DFT (r2SCAN) run on V3W2Cr [Cmmm] finished: electrons per atom (filled shells, V 3d) = 3.9, band centre from the Fermi level (filled shells, V 3d) = -1.64 eV, electrons per atom (filled shells, W 5d) = 5.1, band centre from the Fermi level (filled shells, W 5d) = -2.25 eV, electrons per atom (filled shells, Cr 3d) = 5.1, band centre from the Fermi level (filled shells, Cr 3d) = -1.68 eV
r2SCAN+rVV10 run on C8H18BrLiN2O4 [Fdd2] finished: electrons per atom (filled shells, H 1s) = 0.6, band centre from the valence band top (filled shells, H 1s) = -5.51 eV, electrons per atom (filled shells, Br 4p) = 5.7, band centre from the valence band top (filled shells, Br 4p) = -0.08 eV
DFT (r2SCAN) run on Mg4AgSn [C2/c] finished: electrons per atom (filled shells, Ag 4d) = 9.9, band centre from the Fermi level (filled shells, Ag 4d) = -5.72 eV, electrons per atom (filled shells, Sn 5s) = 1.8, band centre from the Fermi level (filled shells, Sn 5s) = -7.48 eV, electrons per atom (filled shells, Sn 5p) = 4.2, band centre from the Fermi level (filled shells, Sn 5p) = -2.65 eV
DFT (r2SCAN) run on ZrP2O7 [Pa-3] finished: electrons per atom (filled shells, Zr 4d) = 1.7, band centre from the valence band top (filled shells, Zr 4d) = -3.89 eV, electrons per atom (filled shells, P 3p) = 1.0, band centre from the valence band top (filled shells, P 3p) = -5.21 eV, electrons per atom (filled shells, O 2p) = 5.0, band centre from the valence band top (filled shells, O 2p) = -2.67 eV
r2SCAN+rVV10 run on C18H13Cl2NO3 [P-1] finished: electrons per atom (filled shells, N 2p) = 3.5, band centre from the valence band top (filled shells, N 2p) = -3.61 eV, electrons per atom (filled shells, Cl 3p) = 5.1, band centre from the valence band top (filled shells, Cl 3p) = -3.24 eV
r2SCAN+rVV10 run on C5H16Cl2MgO9P2 [P-1] finished: electrons per atom (filled shells, O 2p) = 5.0, band centre from the valence band top (filled shells, O 2p) = -3.00 eV, electrons per atom (filled shells, Cl 3p) = 5.1, band centre from the valence band top (filled shells, Cl 3p) = -2.22 eV
DFT (r2SCAN) run on TaMo3Ga2C2 [P3m1] finished: electrons per atom (filled shells, Ta 5d) = 3.9, band centre from the Fermi level (filled shells, Ta 5d) = -3.88 eV, electrons per atom (filled shells, Mo 4d) = 5.1, band centre from the Fermi level (filled shells, Mo 4d) = -3.57 eV, electrons per atom (filled shells, Ga 4s) = 1.1, band centre from the Fermi level (filled shells, Ga 4s) = -6.94 eV
DFT (r2SCAN) run on La2Pd5Ga [I4mm] finished: electrons per atom (filled shells, Ga 4s) = 1.2, band centre from the Fermi level (filled shells, Ga 4s) = -7.07 eV, electrons per atom (filled shells, Ga 4p) = 2.2, band centre from the Fermi level (filled shells, Ga 4p) = -2.59 eV
DFT (r2SCAN) run on Bi2O2Se [I4/mmm] finished: electrons per atom (filled shells, Bi 6s) = 1.8, band centre from the valence band top (filled shells, Bi 6s) = -9.47 eV, electrons per atom (filled shells, Bi 6p) = 1.5, band centre from the valence band top (filled shells, Bi 6p) = -4.22 eV, electrons per atom (filled shells, O 2p) = 4.9, band centre from the valence band top (filled shells, O 2p) = -3.88 eV
DFT (r2SCAN) run on SrZnSn [P63/mmc] finished: electrons per atom (filled shells, Zn 3d) = 10, band centre from the Fermi level (filled shells, Zn 3d) = -7.84 eV, electrons per atom (filled shells, Sn 5s) = 1.7, band centre from the Fermi level (filled shells, Sn 5s) = -7.66 eV, electrons per atom (filled shells, Sn 5p) = 4.3, band centre from the Fermi level (filled shells, Sn 5p) = -2.18 eV
DFT (r2SCAN) run on Ti4GaGeN2 [P-6m2] finished: electrons per atom (filled shells, Ti 3d) = 2.8, band centre from the Fermi level (filled shells, Ti 3d) = -2.78 eV, electrons per atom (filled shells, Ga 4s) = 1.2, band centre from the Fermi level (filled shells, Ga 4s) = -6.36 eV, electrons per atom (filled shells, Ga 4p) = 2.3, band centre from the Fermi level (filled shells, Ga 4p) = -3.00 eV
r2SCAN+rVV10 run on CsSrAsCl6 [P312] finished: electrons per atom (filled shells, Cs 5p) = 6.0, band centre from the valence band top (filled shells, Cs 5p) = -6.45 eV, electrons per atom (filled shells, As 4s) = 2.0, band centre from the valence band top (filled shells, As 4s) = -8.80 eV, electrons per atom (filled shells, As 4p) = 2.2, electrons per atom (filled shells, Cl 3p) = 5.6
r2SCAN+U+rVV10 run on CdMnCl6 [R-3m] finished: electrons per atom (filled shells, Cd 4d) = 10, band centre from the valence band top (filled shells, Cd 4d) = -6.71 eV, electrons per atom (filled shells, Mn 3d) = 5.0, band centre from the valence band top (filled shells, Mn 3d) = -3.86 eV, electrons per atom (filled shells, Cl 3p) = 5.4, band centre from the valence band top (filled shells, Cl 3p) = -1.61 eV
r2SCAN+U run on AgVF5 [C2/c] finished: electrons per atom (filled shells, Ag 4d) = 9.9, band centre from the valence band top (filled shells, Ag 4d) = -1.01 eV, electrons per atom (filled shells, V 3d) = 2.7, band centre from the valence band top (filled shells, V 3d) = -4.57 eV, electrons per atom (filled shells, F 2p) = 5.5, band centre from the valence band top (filled shells, F 2p) = -4.81 eV
DFT (r2SCAN) run on Y2GeRuO8 [C2] finished: electrons per atom (filled shells, Ru 4d) = 5.4, band centre from the valence band top (filled shells, Ru 4d) = -5.34 eV, electrons per atom (filled shells, O 2p) = 4.9, band centre from the valence band top (filled shells, O 2p) = -3.20 eV
DFT (r2SCAN) run on Cu13SnVAs2S16 [Cc] finished: electrons per atom (filled shells, Cu 3d) = 9.7, band centre from the valence band top (filled shells, Cu 3d) = -2.32 eV, electrons per atom (filled shells, Sn 5s) = 1.2, band centre from the valence band top (filled shells, Sn 5s) = -9.00 eV, electrons per atom (filled shells, Sn 5p) = 2.0, electrons per atom (filled shells, V 3d) = 4.0
r2SCAN+rVV10 run on GaRhSe3 [Pnma] finished: electrons per atom (filled shells, Ga 4s) = 1.1, band centre from the valence band top (filled shells, Ga 4s) = -7.14 eV, electrons per atom (filled shells, Ga 4p) = 1.7, electrons per atom (filled shells, Rh 4d) = 8.0, band centre from the valence band top (filled shells, Rh 4d) = -2.25 eV, electrons per atom (filled shells, Se 4p) = 4.3
r2SCAN+rVV10 run on C16H12CdN2O8 [P2/c] finished: electrons per atom (filled shells, C 2p) = 2.6, band centre from the valence band top (filled shells, C 2p) = -5.16 eV, electrons per atom (filled shells, O 2p) = 4.7, band centre from the valence band top (filled shells, O 2p) = -2.48 eV
DFT (r2SCAN) run on La8IrAg2 [C2/m] finished: electrons per atom (filled shells, La 5d) = 2.3, band centre from the Fermi level (filled shells, La 5d) = -1.28 eV, electrons per atom (filled shells, La 4f) = 0.1, band centre from the Fermi level (filled shells, La 4f) = -1.28 eV, electrons per atom (filled shells, Ir 5d) = 7.9, band centre from the Fermi level (filled shells, Ir 5d) = -2.85 eV
DFT (r2SCAN) run on FeCoB [Pmma] finished: electrons per atom (filled shells, Fe 3d) = 6.6, band centre from the Fermi level (filled shells, Fe 3d) = -3.53 eV, electrons per atom (filled shells, Co 3d) = 7.8, band centre from the Fermi level (filled shells, Co 3d) = -3.02 eV, electrons per atom (filled shells, B 2p) = 2.8, band centre from the Fermi level (filled shells, B 2p) = -5.09 eV
DFT (r2SCAN) run on ScAgSi [Pnma] finished: electrons per atom (filled shells, Sc 3d) = 1.9, band centre from the Fermi level (filled shells, Sc 3d) = -2.21 eV, electrons per atom (filled shells, Ag 4d) = 9.7, band centre from the Fermi level (filled shells, Ag 4d) = -5.87 eV, electrons per atom (filled shells, Si 3p) = 3.5, band centre from the Fermi level (filled shells, Si 3p) = -2.95 eV
DFT (r2SCAN) run on Y2PdSn6 [Cmmm] finished: electrons per atom (filled shells, Y 4d) = 2.2, band centre from the Fermi level (filled shells, Y 4d) = -2.21 eV, electrons per atom (filled shells, Pd 4d) = 9.3, band centre from the Fermi level (filled shells, Pd 4d) = -3.79 eV, electrons per atom (filled shells, Sn 5s) = 1.4, band centre from the Fermi level (filled shells, Sn 5s) = -7.33 eV
DFT (r2SCAN) run on SrNiAs [P-6m2] finished: electrons per atom (filled shells, Ni 3d) = 9.0, band centre from the Fermi level (filled shells, Ni 3d) = -1.40 eV, electrons per atom (filled shells, As 4s) = 1.7, band centre from the Fermi level (filled shells, As 4s) = -10.92 eV, electrons per atom (filled shells, As 4p) = 4.4, band centre from the Fermi level (filled shells, As 4p) = -2.96 eV
r2SCAN+rVV10 run on Pd3As2S8 [P-3m1] finished: electrons per atom (filled shells, Pd 4d) = 8.9, band centre from the valence band top (filled shells, Pd 4d) = -2.36 eV, electrons per atom (filled shells, As 4s) = 1.5, band centre from the valence band top (filled shells, As 4s) = -12.68 eV, electrons per atom (filled shells, As 4p) = 2.7, electrons per atom (filled shells, S 3p) = 4.4